First-principles data

Formula	Space group	System	Theory	Net magnetic moment [μB per atom]
ZnMnAgAsTe4	#82	on the lattice of AgLiMnAsTe4	GGA-PBEsol	0.6
AlCo4Mn2Ge	#123	+3% uniaxial strain along [001]	r2SCAN+rVV10	1.1
SnZnMn6	#187	on the lattice of Mn6ZnGe	r²SCAN	1.3
GaZnV	#194	at 1.5 GPa	GGA-PBEsol	0.3